Simulation summary

With DFT (r2SCAN), we obtain for sulvanite Cu3NbS4 in P-43m a bulk modulus B of 42 GPa.
Calculations on Mg2Cl3Br in P3m1 with PET-MAD-S 1.6+D3(BJ) (machine-learned potential) yield a bulk modulus B of 25 GPa.
Calculations on moissanite-6H (carborundum) (+2% biaxial strain in the (0001) plane) with DFT-PBEsol yield an electron effective mass of 0.44 m₀. In experiments on unstrained SiC (6H, P63mc), the electron mass is 0.69 m_e.
Calculations on NiMo in P4/mmm, tetragonal with DFT-PBEsol yield a directionally averaged resistivity–mean free path product of 5.304 10⁻¹⁶ Ω m², a ρλ figure of merit for basal-plane transport of 4.705 10⁻¹⁶ Ω m², a ρ0λ along c of 7.117 10⁻¹⁶ Ω m², a Poisson's ratio (Voigt–Reuss–Hill average) of 0.329, a longitudinal wave speed cL in a polycrystal of 6.269 km/s and a polycrystalline transverse sound velocity of 3.163 km/s.